Simulation summary

| formula | symmetry | system | theory | theoretical band gap [eV] |
|---|---|---|---|---|
| TlFrCl$_3$ | Fm$\bar{3}$m | (110) face, d$_{slab}$ = 11.7 Å | r2SCAN+D4 | 1.15 |
| LuHOSe | P2$_1$/m | (100) face, d$_{slab}$ = 10.1 Å | optPBE-vdW | 2.35 |
| Au$_2$Cl$_3$F | C2 | - | HSE06+D3(BJ) | 0.52 |
| HgAg$_2$GeSe$_4$ | I$\bar{4}$2m | (100) face, d$_{slab}$ = 8.8 Å | HISS+SOC | 1.24 |